Simulation summary

Compound	System	Method	Remark	Result
Al(111) (clean surface)	surface Al atom (bonded to 9 Al, and to Cl of the adsorbate; 0.2 Å above the adsorbate-free surface's top heavy atom; one of 2 alike) beside intact adsorbed SiHCl3, areal coverage of 0.91 per square nanometer	r2SCAN ΔSCF on r2SCAN+rVV10 geometries	its lab check passed, but had no case like this; partly dissociated, with a bond stretched by over 18%; at best metastable, as a reacted form is lower	Al 2p3/2 BE (vs. E$_{F}$, one-point calibration to experiment) 73.05 eV; E$_{B}$(Al 2p3/2) − E$_{B}$(substrate Al 2p3/2) 0.40 eV; ΔBE_initial(Al 2p3/2) vs. substrate peak 0.38 eV; Al 2p3/2 final-state shift vs. the substrate line 0.02 eV
hydroxyl-covered (0001) face of alpha-Al$_{2}$O$_{3}$ bearing 15.3 bridged OH groups per square nanometre	Al atom (in C4H13AlNO; bonded to H, O and N, and to 3 O of the surface) of the adsorbed product of the step O-AlH2(NEtMe2)* + H2O → O-AlH(OH)(NEtMe2)* + H2 (earlier: AlH3(NEtMe2) binds at O-H and loses H as H2), areal coverage of 0.73 per square nanometer	HSE06 ΔSCF on r2SCAN+rVV10 geometries	its lab check passed, but had no case like this; its calibration, in a metal, may not carry over; the product may have lower forms	Al 2p3/2 core-level binding energy (CLBE, from the surface's pre-adsorption vacuum level, aligned to one measured peak) 77.31 eV